We ran SevenNet-l3i5 (machine-learned potential) on Sr2TiNbO6 in P4/mmm, no. 123 (remark: without LO-TO splitting) and found that its highest phonon wavenumber at q = 0 (without LO–TO splitting) is 680 cm^-1. When In2PAs in P-4m2 (-0.8% biaxial strain in the (110) plane) is calculated with DFT-PBEsol (remark: without LO-TO splitting), the highest phonon wavenumber at q = 0 (without LO–TO splitting) is 303 cm^-1.